Simulation summary

## AuRuBa₄ (space group #12)
DFT-PBEsol results
V/N: 41 Å^3/atom

## SnMn₂Se₄ (space group #121), with the lattice vectors of Mn₂GeSe₄
DFT-r2SCAN results
remark: doubtful: it relaxed to a cell whose proportions differ from the given one's by over 8%
total magnetic moment per atom: 0.0 μB/atom